Simulation summary

the gas-phase reaction ScCp2Cl → ScCp2 + Cl by a collision-limit estimate on PBE0-D3(BJ) (remark: not checked against measurements) -> upper-bound log10 k(p→∞) at 200 °C, with k in s⁻¹ -35.8, upper-bound log10 k(p→∞) at 300 °C, with k in s⁻¹ -26.6, upper-bound log10 k(p→∞) at 400 °C, with k in s⁻¹ -20.2